{"formula": "coincidence interface of tetragonal WSi2(110) with Si-terminated 3C-SiC(111)", "case": "coincidence-site match of 4:9 surface cells, θ = 0.2°, SiC strain -1.7%, -2.5%", "xc": "DFT (r2SCAN)", "remark": "an idealized interface", "closest Si-C contact distance between the two sides of the interface [angstrom]": 3.12, "shortest Si-Si distance across the interface [Å]": 2.34, "closest W-C contact distance between the two sides of the interface [angstrom]": 3.35, "closest W-Si contact distance between the two sides of the interface [angstrom]": 2.52}